crystal; space group; functional; remark; result
ordered MoSe1.6Te0.4; Cm; PET-MAD-S 1.6+D3(BJ) (machine-learned potential); -; "shear modulus (Hill average) 29.62 GPa; Young's modulus (Hill average) 70.89 GPa; Poisson's ratio (Hill average) 0.197"
HfZrN2O; I4mm; MACE-MPA-0 (machine-learned potential); -; "shear modulus (Hill average) 30.47 GPa; Young's modulus (Hill average) 84.69 GPa; elastic constant C11 147.8 GPa; elastic constant C12 125.6 GPa; elastic constant C13 101.2 GPa; elastic constant C33 202.5 GPa"
Pb2Sn2S3Te; P-1; DFT (PBEsol); doubtful: it relaxed to a cell whose proportions differ from the given one's by over 8%; "shear modulus (Hill average) 28.37 GPa; Young's modulus (Hill average) 72.56 GPa; Poisson's ratio (Hill average) 0.279; longitudinal speed of sound in a polycrystal 3.659 km/s; transverse speed of sound in a polycrystal 2.027 km/s; elastic Debye temperature 226.0 K"
MnSbTe; P21/c; PET-OMat-S (machine-learned potential); -; "shear modulus (Hill average) 42.70 GPa; Young's modulus (Hill average) 111.3 GPa; Poisson's ratio (Hill average) 0.303; longitudinal speed of sound in a polycrystal 4.383 km/s; transverse speed of sound in a polycrystal 2.328 km/s; elastic Debye temperature 279.1 K"
MgY3Ir2RhZn2; Amm2; PET-MAD-S 1.6 (machine-learned potential); -; "shear modulus (Hill average) 37.06 GPa; Young's modulus (Hill average) 99.00 GPa; Poisson's ratio (Hill average) 0.336; longitudinal speed of sound in a polycrystal 4.154 km/s; transverse speed of sound in a polycrystal 2.066 km/s; elastic Debye temperature 257.3 K"
ordered PbSe0.125S0.125Te0.75; P-1; DFT-LDA; -; "shear modulus (Hill average) 31.17 GPa; Young's modulus (Hill average) 77.81 GPa; highest zone-centre vibration of the computed cell 152.7 cm⁻¹; energy of mixing from Pb4STe3 and Pb4SeTe3 in the C2/m structure 0.632 meV/atom; Poisson's ratio (Hill average) 0.248; longitudinal speed of sound in a polycrystal 3.277 km/s"
BaZnBiSb; I4/mmm; PET-OMAD-S (machine-learned potential); -; "shear modulus (Hill average) 20.61 GPa; Young's modulus (Hill average) 51.78 GPa; elastic constant C11 72.50 GPa; elastic constant C12 34.13 GPa; elastic constant C13 22.82 GPa; elastic constant C33 37.56 GPa"
Ta4Pd; Fmmm; PET-OMat-S (machine-learned potential); -; "shear modulus (Hill average) 55.40 GPa; Young's modulus (Hill average) 151.5 GPa; Poisson's ratio (Hill average) 0.367; longitudinal speed of sound in a polycrystal 4.106 km/s; transverse speed of sound in a polycrystal 1.879 km/s; elastic Debye temperature 242.5 K"
Fe2Co5Ge; Pbam; MACE-MPA-0 (machine-learned potential); -; "shear modulus (Hill average) 65.32 GPa; Young's modulus (Hill average) 175.7 GPa; Poisson's ratio (Hill average) 0.345; longitudinal speed of sound in a polycrystal 5.659 km/s; transverse speed of sound in a polycrystal 2.752 km/s; elastic Debye temperature 407.5 K"
Al2B5N7; R3m; DFT (PBEsol); -; "shear modulus (Hill average) 205.7 GPa; Young's modulus (Hill average) 501.5 GPa; elastic constant C11 603.9 GPa; elastic constant C12 146.9 GPa"
FeRh2Ge; I4/mmm; MACE-MPA-0 (machine-learned potential); -; "shear modulus (Hill average) 69.58 GPa; Young's modulus (Hill average) 187.6 GPa; elastic constant C11 255.0 GPa; elastic constant C12 159.3 GPa; elastic constant C13 187.1 GPa; elastic constant C33 284.5 GPa"
Ag8CuSn2; C2/m; PET-OMat-S (machine-learned potential); -; "shear modulus (Hill average) 14.99 GPa; Young's modulus (Hill average) 42.36 GPa; highest zone-centre vibration of the computed cell 142.9 cm⁻¹; Poisson's ratio (Hill average) 0.413; longitudinal speed of sound in a polycrystal 3.251 km/s; transverse speed of sound in a polycrystal 1.253 km/s"
IrNi4; I4/m; PET-OMat-S (machine-learned potential); -; "shear modulus (Hill average) 98.21 GPa; Young's modulus (Hill average) 256.6 GPa; elastic constant C11 323.4 GPa; elastic constant C12 158.0 GPa; elastic constant C13 180.5 GPa; elastic constant C33 304.4 GPa"
Cd2PbGeP4; I-4; PET-MAD-S 1.6+D3(BJ) (machine-learned potential); -; "shear modulus (Hill average) 28.63 GPa; Young's modulus (Hill average) 75.09 GPa; highest zone-centre vibration of the computed cell 355.5 cm⁻¹; energy of mixing from CdGeP2 and CdPbP2 in the I-42d structure 4.743 meV/atom; Poisson's ratio (Hill average) 0.311; longitudinal speed of sound in a polycrystal 4.409 km/s"
NbV2; P6_3/mmc; MACE-MPA-0 (machine-learned potential); -; "shear modulus (Hill average) 68.70 GPa; Young's modulus (Hill average) 183.3 GPa; elastic constant C11 288.2 GPa; elastic constant C12 140.6 GPa; elastic constant C13 135.2 GPa; elastic constant C33 263.6 GPa"
RhZnSn; F-43m; PET-OMAD-S (machine-learned potential); -; "shear modulus (Hill average) 18.76 GPa; Young's modulus (Hill average) 53.27 GPa; elastic constant C11 132.3 GPa; elastic constant C12 99.41 GPa; elastic constant C44 20.47 GPa; Poisson's ratio (Hill average) 0.420"
Zr2TiCo6P6; Fmmm; SevenNet-0 (machine-learned potential); -; "shear modulus (Hill average) 37.32 GPa; Young's modulus (Hill average) 103.9 GPa; highest zone-centre vibration of the computed cell 461.2 cm⁻¹; energy of mixing from ZrCo2P2 and TiCo2P2 in the I4/mmm structure 4.639 meV/atom; Poisson's ratio (Hill average) 0.392; longitudinal speed of sound in a polycrystal 5.606 km/s"
PtAgO2; P2/m; r2SCAN meta-GGA; -; "shear modulus (Hill average) 36.12 GPa; Young's modulus (Hill average) 99.84 GPa; Poisson's ratio (Hill average) 0.382; longitudinal speed of sound in a polycrystal 4.308 km/s; transverse speed of sound in a polycrystal 1.882 km/s; elastic Debye temperature 264.8 K"
CaZnPtGe2; I-4m2; PET-OMat-S (machine-learned potential); -; "shear modulus (Hill average) 20.18 GPa; Young's modulus (Hill average) 55.64 GPa; elastic constant C11 114.1 GPa; elastic constant C12 37.55 GPa; elastic constant C13 65.94 GPa; elastic constant C33 136.5 GPa"
Fe2Pd6Cu; Fmmm; PET-OMat-S (machine-learned potential); -; "shear modulus (Hill average) 53.70 GPa; Young's modulus (Hill average) 143.8 GPa; Poisson's ratio (Hill average) 0.339; longitudinal speed of sound in a polycrystal 4.597 km/s; transverse speed of sound in a polycrystal 2.271 km/s; elastic Debye temperature 311.9 K"
Sc4Mn4SiGe3; Pm; MACE-MPA-0 (machine-learned potential); not the ground state; "shear modulus (Hill average) 54.05 GPa; Young's modulus (Hill average) 134.6 GPa; highest zone-centre vibration of the computed cell 320.8 cm⁻¹; energy of mixing from ScMnSi and ScMnGe in the Pnma structure 0.329 meV/atom; Poisson's ratio (Hill average) 0.245; longitudinal speed of sound in a polycrystal 5.444 km/s"
SrTaIr; P4/nmm; PET-MAD-S 1.6 (machine-learned potential); -; "shear modulus (Hill average) 31.44 GPa; Young's modulus (Hill average) 79.50 GPa; elastic constant C11 148.8 GPa; elastic constant C12 68.95 GPa; elastic constant C13 35.92 GPa; elastic constant C33 44.04 GPa"
ThZr3N4I4; I4mm; SevenNet-l3i5+D3(BJ) (machine-learned potential); -; "shear modulus (Hill average) 18.67 GPa; Young's modulus (Hill average) 48.09 GPa; highest zone-centre vibration of the computed cell 726.0 cm⁻¹; Poisson's ratio (Hill average) 0.288"
LiIn2BiSe2; I-4m2; r2SCAN meta-GGA; -; "shear modulus (Hill average) 15.22 GPa; Young's modulus (Hill average) 39.66 GPa; elastic constant C11 66.79 GPa; elastic constant C12 18.50 GPa; elastic constant C13 26.72 GPa; elastic constant C33 35.45 GPa"
Ba2Ag6In; P-3m1; MACE-MPA-0 (machine-learned potential); -; "shear modulus (Hill average) 12.52 GPa; Young's modulus (Hill average) 33.79 GPa; elastic constant C11 48.36 GPa; elastic constant C12 28.08 GPa; elastic constant C13 31.88 GPa; elastic constant C33 58.29 GPa"
Rh3InGaS2; R-3m; PET-OMat-S (machine-learned potential); -; "shear modulus (Hill average) 59.00 GPa; Young's modulus (Hill average) 150.3 GPa; elastic constant C11 211.8 GPa; elastic constant C12 64.91 GPa; elastic constant C13 63.25 GPa; elastic constant C33 191.7 GPa"
ZrCuGe; P4/nmm; PET-OMat-S (machine-learned potential); -; "shear modulus (Hill average) 77.22 GPa; Young's modulus (Hill average) 193.3 GPa; elastic constant C11 214.9 GPa; elastic constant C12 86.68 GPa; elastic constant C13 86.14 GPa; elastic constant C33 220.6 GPa"
ordered CdSe0.5Te0.5; I-42d; HSE06 hybrid DFT; -; "shear modulus (Hill average) 15.60 GPa; Young's modulus (Hill average) 41.98 GPa; elastic constant C11 56.92 GPa; elastic constant C12 38.47 GPa; elastic constant C13 39.25 GPa; elastic constant C33 58.96 GPa"
Pd3Pt3NiSn; Amm2; SevenNet-0 (machine-learned potential); -; "shear modulus (Hill average) 44.10 GPa; Young's modulus (Hill average) 122.5 GPa; highest zone-centre vibration of the computed cell 167.7 cm⁻¹; Poisson's ratio (Hill average) 0.389; longitudinal speed of sound in a polycrystal 4.113 km/s; transverse speed of sound in a polycrystal 1.750 km/s"
ordered BiSbAs1.5P0.5; Cm; MACE-MPA-0 (machine-learned potential); -; "shear modulus (Hill average) 14.94 GPa; Young's modulus (Hill average) 39.53 GPa; highest zone-centre vibration of the computed cell 224.5 cm⁻¹; energy of mixing from BiSbAs2 and BiSbP2 in the Pm structure 3.361 meV/atom; Poisson's ratio (Hill average) 0.323; longitudinal speed of sound in a polycrystal 2.889 km/s"
Cs2KCr3Te6; C2/m; MACE-MPA-0 (machine-learned potential); -; "shear modulus (Hill average) 20.07 GPa; Young's modulus (Hill average) 50.16 GPa; highest zone-centre vibration of the computed cell 214.8 cm⁻¹; energy of mixing from CsCrTe2 and KCrTe2 in the R-3m structure 7.441 meV/atom; Poisson's ratio (Hill average) 0.250; longitudinal speed of sound in a polycrystal 3.399 km/s"
SrCa5Pt3Li3; Cm; PET-OMat-S (machine-learned potential); -; "shear modulus (Hill average) 13.41 GPa; Young's modulus (Hill average) 33.93 GPa; highest zone-centre vibration of the computed cell 436.7 cm⁻¹; energy of mixing from Sr2PtLi and Ca2PtLi in the R3m structure 1.672 meV/atom; Poisson's ratio (Hill average) 0.265; longitudinal speed of sound in a polycrystal 3.109 km/s"